Simulation summary

When K2TlVSe4 [I-42m, #121] (+2% uniaxial strain along [001], other dimensions held) is calculated with DD-PBE0, the computed minimum vertical band gap is 2.461 eV. When ordered Ga0.25In0.5Al0.25N [I-4, #82] is calculated with CAM-B3LYP, the computed minimum vertical band gap is 4.960 eV.